monoclinic zirconium(IV) oxide (P2_1/c, no. 14), pair made of substitutional N on the O site and a missing O atom (N_{O}–v_{O}), q = +1, 3-fold and 4-fold coordinated O sites, host O–Zr bond lengths 2.05–2.16 Å and 2.15–2.27 Å, respectively; DFT (r2SCAN); Q_O (Bader, single atom at r = 3.3 Å from the defect centre): -1.35 e; Q_Zr (Bader, single atom at r = 3.3 Å from the defect centre): 2.60 e; Q_O (Bader, single atom at r = 3.4 Å from the defect centre): -1.31 e; Q_O (Bader, single atom at r = 3.9 Å from the defect centre): -1.35 e; Q_O (Bader, single atom at r = 4.0 Å from the defect centre): -1.36 e; Q_O (Bader, single atom at r = 5.0 Å from the defect centre): -1.33 e